DFT results

* clean Si(111)-2×2 with adatoms, band of the antisymmetric Si-H stretch of SiH2 bonded to two Si (one mode per cell) at the reacting site after the step Si2H6(g) → Si2H5* + H* (at an adatom and the nearest rest atom (bare Si and bare Si)), 1.5 nm² cell: DFT-PBEsol (remark: the product may have lower forms) bond length averaged over the stretching bonds 1.504 Å
* low-cristobalite SiO2(101) (single-silanol coverage: 4.9 nm⁻²), band of the O-H stretch of hydrogen-bonded OH bonded to Si (one mode per cell) at the reacting site after the step Mo(CO)6 → Mo(CO)5* + CO, supercell cross-section 1.6 nm²: DFT-PBEsol (remark: the product may have lower forms) bond length averaged over the stretching bonds 0.983 Å
* hydroxylated α-Al2O3(0001) (15.3 bridging OH/nm²), band of the Mo-O stretch of O bonded to Mo (one mode per cell) at the reacting site after the step O-H* + MoOCl4 → O-MoOCl3* + HCl, supercell cross-section 1.4 nm²: r2SCAN+rVV10 (remark: the product may have lower forms) bond length averaged over the stretching bonds 1.666 Å, Cartesian IFC between the bonded atoms in the bond direction 49.4 eV/Å²